DFT results

rhombohedral Li₂Si in R3̄m
functional: r2SCAN meta-GGA
modulus of rigidity: 27.1 GPa
elastic modulus (E): 64.1 GPa
Poisson's ratio σ: 0.18
density: 1.38 g/cm3
bulk modulus: 33.7 GPa
universal anisotropy index A^U: 0.41
experimental value: Li2Si (C2/m): density 1.364 g/cm³; Li2Si (phase not stated): Young's modulus 68 GPa (approximate, read from a plot, nanoindentation)